DFT results

hexagonal hafnium diboride by DFT-HSE06 -> calculated band gap 0.0 eV [observed: band gap 0 eV (a metal, no gap)]
HfTa₂VC₃ (R3m, no. 160), +2% equibiaxial strain in (0001) by DFT-PBEsol -> calculated band gap 0.0 eV
Sc₂Pd₂Pb (P4/mbm, no. 127), +1.5% equibiaxial strain in (110) by DFT-r2SCAN -> calculated band gap 0.0 eV
Ti₃Ta₂NbGe₄ (Amm2, no. 38), (001) in-plane biaxial strain of +2%, no out-of-plane cell relaxation by DFT-r2SCAN -> calculated band gap 0.0 eV
Sn₃CuNi₂ (R3̄c, no. 167) by rMS-RPBEl -> calculated band gap 0.0 eV
C₂₂H₁₂S₂ (P2₁, no. 4), at a pressure of 2 GPa by HSE06+D3(BJ) -> calculated band gap 1.9 eV
Sr2AuBiO6 (C2/m) by DFT-PBEsol (remark: doubtful: two programs disagree under PBEsol) -> calculated band gap 1.3 eV
In₄BAs₃Sb₂ (Cm, no. 8) by optB88-vdW -> calculated band gap 0.0 eV
Pb4SnSe2Te3 (Imm2), +4.5% biaxial strain in the (010) plane, other dimensions held by DFT-PBEsol -> calculated band gap 0.5 eV
Ba2UZnO6 (Fm-3m), +4.5% biaxial strain in the (001) plane by DFT-r2SCAN -> calculated band gap 1.9 eV
Cd5S2Se3 (I4/mmm), -1.2% uniaxial strain along [001] by DFT-r2SCAN (remark: doubtful: the gap is so narrow that the bands may be crossed or inverted) -> calculated band gap 0.1 eV
Mn3Al2B2 (Cmmm), spins alternating (001) planes by DFT-HSE06 -> calculated band gap 0.0 eV
Ga₂S₃ (digallium trisulfide) (Cm, no. 8) by DFT-HSE06 -> calculated band gap 2.6 eV [observed: Ga2S3 (Cc): band gap 3.2 eV]
Be₂AsN₃ (Cmc2₁, no. 36), using the Be₂PN₃ cell parameters by DD-RSH-CAM -> calculated band gap 6.3 eV
TiMoAs₂ (Pmc2₁, no. 26), uniaxial [001] strain of +2%, laterally clamped by DFT-PBEsol -> calculated band gap 0.0 eV
Ru2Co2Ni (I4mm) by MGGAC -> calculated band gap 0.0 eV
Co₄STe₃ (P4mm, no. 99) by DFT-HSE06 -> calculated band gap 0.0 eV
Sn6Al2PN (C2/m) by DFT-PBEsol -> calculated band gap 0.0 eV
C₁₄H₂₂CuN₄ (P1̄, no. 2), at a pressure of 0.5 GPa by M06-SX -> calculated band gap 3.9 eV
Cu₂Te (dicopper telluride) (Cmcm, no. 63), +2% equibiaxial strain in (010) by HSE06+D3(BJ) -> calculated band gap 0.0 eV [observed: unstrained Cu2Te (phase not stated): optical gap 1.08 eV]
MoRu₆Co₃ (P3m1, no. 156), +3% equibiaxial strain in (101̄0) by DFT-HSE06 -> calculated band gap 0.0 eV
Sc₃GaSe₃S₃ (R3, no. 146) by DFT-r2SCAN -> calculated band gap 1.2 eV
ScPb₂TaO₆ (P4/mmm, no. 123), at a pressure of 4 GPa by DFT-HSE06 -> calculated band gap 3.1 eV
CrZrN2 (C2/m), spins parallel by BLYP -> calculated band gap 0.0 eV